First-principles data

Ti2V3Si4 (P21/c) | PET-OMat-S (machine-learned potential) | softest optical mode frequency at q = 0 (negative if unstable): 149.0 cm^-1
zirconium titanium sulfide (Zr3Ti2S10) (C2/m, #12) | r2SCAN+D3(BJ) | softest optical mode frequency at q = 0 (negative if unstable): 44.97 cm^-1
tantalum ruthenium silicide (TaRu3Si2) (P4/mmm, #123) | PET-OMat-S (machine-learned potential) | softest optical mode frequency at q = 0 (negative if unstable): 48.88 cm^-1
cesium rubidium bromide (CsRb4Br5) (I4/mmm, #139) | GGA-PBEsol | softest optical mode frequency at q = 0 (negative if unstable): 17.59 cm^-1